When Nb replacing Si at the C-core Frank partial of vacancy type in CSi (P6_3mc, No. 186) (4H polytype, b = 1/4[0001], line direction ⟨11-20⟩, fault plane (0001), lowest-energy core found, one defect every 12.3 Å along the line) is calculated with HSE06 on r2SCAN geometries (remark: the same calculation in r2SCAN missed its lab check in Si), the E_b to the dislocation (E_b > 0 attractive), E_F at midgap, q_core = 0, q_bulk = +1 is 2.09 eV, the dislocation binding energy of the defect with charge +1, positive if attractive is 2.08 eV and the dislocation binding energy of the defect with charge 0, positive if attractive is 2.61 eV.
We ran HSE06 on r2SCAN geometries on Zn on Si's site at the Lomer edge dislocation in Si (Fd-3m) (Burgers vector 1/2⟨110⟩, line along ⟨110⟩, glide plane (001), core structure: 5/7 ring, one defect per 15.4 Å of line) (remark: the same calculation in r2SCAN missed its lab check; may be much too strong, as the cell's other dislocations add to the shear; the crystal between the cell's cores is strongly sheared) and found that its E_b to the dislocation (E_b > 0 attractive), E_F at midgap, q_core = -2, q_bulk = -1 is 1.28 eV, its dislocation binding energy of the defect with charge 0, positive if attractive is 1.11 eV, its dislocation binding energy of the defect with charge -1, positive if attractive is 1.20 eV and its dislocation binding energy of the defect with charge -2, positive if attractive is 1.36 eV.